Simulation summary

[r²SCAN + spin-orbit coupling + Boltzmann transport with a constant mean free path] Pt5TlP (P4/mmm), at the r2SCAN equilibrium geometry (remark: the same calculation in r2SCAN missed its lab check): 295 K Hall concentration (unsigned, from the mean Hall coefficient) = 1.13 ×10²² cm⁻³, carrier Hall mobility normalised to a mean free path of 1 nm at 295 K = 1.94 cm2/V·s
[scalar-relativistic r²SCAN] isolated neutral Al–Zn atom pair, lowest-energy electronic state found: HOMO eigenvalue at an interatomic distance of 1.1 Å = -5.52 eV, HOMO eigenvalue at an interatomic distance of 1.2 Å = -5.30 eV, HOMO eigenvalue at an interatomic distance of 1.3 Å = -5.10 eV, HOMO eigenvalue at an interatomic distance of 1.4 Å = -4.93 eV, HOMO eigenvalue at an interatomic distance of 1.5 Å = -4.78 eV, HOMO eigenvalue at an interatomic distance of 1.6 Å = -4.66 eV